First-principles data

1. strontium- and zirconium-codoped wurtzite AlN, with 4.17% and 4.17% of cation sites occupied, respectively, fully relaxed, single Al44Sr2Zr2N48 SQS: GGA-PBEsol (remark: the same calculation in r2SCAN+rVV10 missed its lab check) optical permittivity perpendicular to c 4.88, optical permittivity along c 5.11